First-principles data

When Pu2Pd2In (#127) is calculated with DFT-r2SCAN, the main component V_zz of the EFG tensor at Pd is 10.7 ×10²¹ V/m², the palladium electric field gradient (EFG) asymmetry parameter is 0.66, the unsigned quadrupole coupling constant (QCC) of Pd is 171 MHz, the highest nuclear quadrupole resonance frequency of palladium is 48.0 MHz, the main component V_zz of the EFG tensor at In is 7.60 ×10²¹ V/m² and the indium electric field gradient (EFG) asymmetry parameter is 0.33. When Mg2ZrRh4Ga (#123) is calculated with DFT-r2SCAN, the G is 79.1 GPa, the modulus of elasticity in tension is 205 GPa, the ν is 0.29, the mass density is 8.61 g cm⁻³, the bulk modulus B is 167 GPa and the universal anisotropy factor A_U is 0.03. We ran DFT-r2SCAN on ordered LiZrNiGa0.5Al0.5 (#115) and found that its E_f is -0.54 eV/atom. We ran r²SCAN+rVV10 on C28H20N4O10 (P-1) and found that its effective mass of holes at 6° to the b-axis is 9.6 m₀ and its hole effective mass m_h* at 21° from the (001) normal is 26 m₀. When HgNpGe2O8 (#12) is calculated with DFT-HSE06, the theoretical band gap is 2.99 eV. When Rb3Pb2Br2Cl5 (#139) is calculated with r²SCAN+rVV10, the m* of holes parallel to the (001) plane is 0.27 m₀. When chromium(II) phosphate (Cr3(PO4)2) (#14) is calculated with r²SCAN+U, the out-of-plane hole effective mass (⊥ ab) is 10 m₀ and the effective mass of holes in the a direction is 28 m₀. We ran DFT-r2SCAN on Mn2NbGa (#123) and found that its intensity reflection coefficient at 450 nm is 50 %, its intensity reflection coefficient at 550 nm is 47 %, its intensity reflection coefficient at 633 nm is 50 % and its intensity reflection coefficient at 650 nm is 50 %. When C13H12F3N5 (P-1) is calculated with r²SCAN+rVV10, the V/N is 9.5 Å3/atom. When Hf5ZrIn6 (Cmmm) is calculated with DFT-r2SCAN, the density of states at the Fermi energy is 0.55 per eV per atom. When LiCrHfS4 (#74) is calculated with DFT-r2SCAN, the electron effective mass m* is 0.63 m₀. When AgAuZnGa (#216) is calculated with DFT-r2SCAN, the nearest-neighbour Ag–Ga distance is 2.76 angstrom, the nearest-neighbour Ag–Zn distance is 2.76 angstrom and the nearest-neighbour Au–Zn distance is 2.76 angstrom. When Cs3HTe (Pm-3m) is calculated with r²SCAN+rVV10, the energy separation ΔE to the next valence band is 0.00 eV. When Hf3Zn2Ga2 (#71) is calculated with DFT-r2SCAN, the DOS at E_F with SOC is 0.50 per eV per atom. We ran DFT-r2SCAN on Ni6Rh2Zn (#12) and found that its nickel 3d occupation number per atom is 8.8, its band center ε_3d − E_F of occupied Ni states is -2.19 eV, its rhodium 4d occupation number per atom is 8.5, its band center ε_4d − E_F of occupied Rh states is -3.04 eV, its zinc 3d occupation number per atom is 10 and its band center ε_3d − E_F of occupied Zn states is -7.41 eV. When molybdenum dichloride dioxide (MoO2Cl2) (#25) is calculated with r²SCAN+rVV10, the unsigned quadrupole coupling constant (QCC) of Cl is 23.5 MHz and the highest nuclear quadrupole resonance frequency of chlorine is 11.9 MHz. We ran DFT-r2SCAN on La3Ag4Sn4 (#71) and found that its orbital-resolved DOS at E_F for La 5d (eV⁻¹ per La atom) is 0.41, its orbital-resolved DOS at E_F for La 4f (eV⁻¹ per La atom) is 0.047, its orbital-resolved DOS at E_F for Ag 4d (eV⁻¹ per Ag atom) is 0.046, its orbital-resolved DOS at E_F for Sn 5s (eV⁻¹ per Sn atom) is 0.012 and its orbital-resolved DOS at E_F for Sn 5p (eV⁻¹ per Sn atom) is 0.23. We ran DFT-r2SCAN on Pd3RhTe2 (#72) and found that its V/N is 18.4 Å3/atom. We ran DFT-r2SCAN on SrMg2Ag2Sn2 (#166) and found that its intensity reflection coefficient at 450 nm is 52 %, its intensity reflection coefficient at 550 nm is 49 %, its intensity reflection coefficient at 633 nm is 49 % and its intensity reflection coefficient at 650 nm is 49 %. When SrLaInO4 (#29) is calculated with DFT-r2SCAN, the indium 5p occupation number per atom is 0.7, the VBM-referenced center of mass of the occupied In 5p partial DOS is -2.64 eV, the oxygen 2p occupation number per atom is 5.0 and the VBM-referenced center of mass of the occupied O 2p partial DOS is -1.41 eV. When Ca3Cr2Ti3O12 (#230) is calculated with r²SCAN+U, the opposite-spin valence band edge below the VBM is 0.04 eV and the opposite-spin conduction band edge above the CBM is 0.04 eV. We ran DFT-r2SCAN on PtZn2Ga (#12) and found that its main component V_zz of the EFG tensor at Ga is 8.05 ×10²¹ V/m², its gallium electric field gradient (EFG) asymmetry parameter is 0.42, its unsigned quadrupole coupling constant (QCC) of Ga is 33.3 MHz and its highest nuclear quadrupole resonance frequency of gallium is 17.1 MHz. We ran DFT-r2SCAN on Zr2MnPd (#123) and found that its intensity reflection coefficient at 450 nm is 48 %, its intensity reflection coefficient at 550 nm is 56 %, its intensity reflection coefficient at 633 nm is 59 % and its intensity reflection coefficient at 650 nm is 60 %. We ran r²SCAN+rVV10 on RbAgZrCl6 (P-31c) and found that its theoretical band gap is 2.72 eV.